Computed values

r2SCAN meta-GGA gives molybdenum disilicide [I4/mmm] (C11b structure, (011)[100] shear, all other stress components relaxed) a bond distance r_Mo–Si (bond with the largest elongation, shear strain 0%) of 2.605 Å, a bond distance r_Mo–Si (bond with the largest elongation, shear strain 1.4%) of 2.622 Å, a bond distance r_Mo–Si (bond with the largest elongation, shear strain 3.5%) of 2.649 Å, a bond distance r_Mo–Si (bond with the largest elongation, shear strain 7%) of 2.698 Å, a bond distance r_Mo–Si (bond with the largest elongation, shear strain 10.5%) of 2.756 Å and a bond distance r_Mo–Si (bond with the largest elongation, shear strain 14%) of 2.824 Å.